At the transition-state theory on r2SCAN+rVV10 (no better than guessing on published processes) level, the initial uptake of MoCl5 after the inhibitor butyl(dimethylamino)dimethylsilane (100 Pa; a full layer wherever it stays) on bare Mo(110) versus amorphous Si3N4 with 4.3 NH2 and 4.3 NH per nm² (precursor at 10 Pa) (remark: this method missed its lab check on sticking probabilities; first steps on ideal surfaces, not a film's selectivity; one patch of a glass that a learned potential made; the slab has a lower form; this approach missed its lab check on selectivity; uptake on Mo(110) is rough; uptake on Si3N4 may be too high) shows a log10 uptake rate on Mo(110) minus log10 uptake rate on Si₃N₄ at 250 °C of 0.0, a log10 uptake rate on Mo(110) minus log10 uptake rate on Si₃N₄ at 400 °C of 0.1 and a log10 uptake rate on Mo(110) minus log10 uptake rate on Si₃N₄ at 550 °C of 0.5.